* LiFe3AlSi3N8 [P-4]: DFT (r2SCAN) K_0 183 GPa
* 1T-TiTe2 [P-3m1]: r²SCAN+rVV10 calculated density 6.14 g/cc, formation energy ΔE_cp relative to the most competing phases -35 meV atom⁻¹, energy of cohesion 4.14 eV/atom, total DOS at the Fermi energy 0.42 per eV per atom [observed: density = 6.34 g/cm³ (hexagonal), cohesive energy = 3.84 eV per atom (heats of formation)]